rhombohedral Sb [R-3m], (11-20) surface, 6.6 Å film / PBE+D4 / electron affinity χ 4.53 eV
(110)-oriented rock-salt magnesium telluride surface, film thickness 12.5 Å / PBE0@PBE / electron affinity χ 3.66 eV
molybdenum ditelluride, two-dimensional (2D) nanosheet / PBEsol / electron affinity χ 3.71 eV
(001)-oriented wolframite-type scandium tantalate surface [P2/c, #13], film thickness 10.3 Å / PBE / electron affinity χ 3.42 eV
(11-20)-oriented wurtzite aluminum nitride surface, film thickness 7.8 Å / PBE / electron affinity χ 2.95 eV [expt.: AlN (wurtzite, P63mc): electron affinity = 1.9 eV (298 K)]
germanium telluride, (11-20)-cut slab, approximately 8 Å thick, with Sn on the outermost Ge sites / rev-vdW-DF2 / electron affinity χ 4.05 eV
(10-10)-oriented wurtzite cadmium telluride surface, film thickness 4.0 Å / PBE+D3(BJ) / electron affinity χ 3.50 eV [expt.: CdTe (zinc blende, F-43m): electron affinity = 4.3 eV]
GeBi2Te4 [R-3m], sheet, 1 layer / vdW-DF-cx / electron affinity χ 4.39 eV
(100)-oriented ordered In0.8Ga0.2P0.2As0.8 surface [I-4m2, #119], film thickness 8.4 Å / revTPSS / electron affinity χ 3.91 eV
(11-20)-oriented ordered In0.25Ga0.25Al0.5N surface [P3m1, #156], film thickness 8.1 Å / HSE06@PBE / electron affinity χ 3.79 eV
ZrSn3S8 [P2/m], sheet, 1 layer / r2SCAN+rVV10 / electron affinity χ 5.84 eV
gallium selenide, neutral Va_Ga in a sheet, +2% in-plane biaxial strain, 36-atom supercell / HSE06 / electron affinity χ 5.91 eV
TlInAl2Br8 [P-1, #2], two-dimensional (2D) nanosheet, 2 ML / rev-vdW-DF2 / electron affinity χ 4.07 eV
(11-20)-oriented ordered Hg0.5Zn0.5Te surface [P3m1, #156], film thickness 9.0 Å / PBEsol / electron affinity χ 4.09 eV
(11-20)-oriented Al3NPAs surface [P3m1, #156], film thickness 3.7 Å / HSEsol / electron affinity χ 3.64 eV
ordered Sb2Se2.5S0.5, two-dimensional (2D) nanosheet / LDA / electron affinity χ 4.46 eV